First-principles data

Formula  Space group  Case  Functional  Remark  Lowest optical phonon at the zone centre (negative if imaginary) [cm⁻¹]
ordered KCl<sub>0.5</sub>Br<sub>0.5</sub>  R-3m, No. 166  (0001) biaxial strain, ε = +0.75%  PBEsol  -  86.03
ordered Sc<sub>0.5</sub>In<sub>0.5</sub>N  R-3m, No. 166  (11-20) biaxial strain, ε = +1%  PBEsol  -  122.1
CaAl<sub>2</sub>TiO<sub>6</sub>  R32, No. 155  -  PBE  -  -313.8
InAlO3  P63/mmc  +1% uniaxial strain along [0001], other dimensions held  PET-OMat-S (machine-learned potential)  -  89.75
LaCuO<sub>2</sub>  P3m1, No. 156  -  SevenNet-0 (machine-learned potential)  doubtful  -183.2
K<sub>2</sub>PtC<sub>2</sub>  P-3m1, No. 164  (11-20) biaxial strain, ε = +1.5%  PBEsol  -  55.16
Hf2ZrS2Se4  -  sheet, +1.5% uniaxial strain in its plane, at right angles to a shortest lattice vector  PBEsol  -  49.99
ordered InSb<sub>0.75</sub>P<sub>0.25</sub>  P-43m, No. 215  -  LDA  -  41.07
BaPd<sub>2</sub>P<sub>2</sub>  P4/mmm, No. 123  -  r2SCAN  -  83.61
ordered K<sub>1.5</sub>Li<sub>1.5</sub>Bi  P-6m2, No. 187  -  PET-OMat-S (machine-learned potential)  -  -71.48
GeSi2  Imm2  at 0.5 GPa  r2SCAN  -  108.9
hcp Ru  P63/mmc  -3% biaxial strain in the (10-10) plane  PBE  -  207.4